Calculated properties

1. CoPt2Pd (P4/mmm), spins parallel: GGA-PBEsol largest spin moment on one atom 1.958 μB, density of states within about 0.4 eV of the Fermi level 1.187 states/eV per atom, spin polarisation near the Fermi level -22.43 %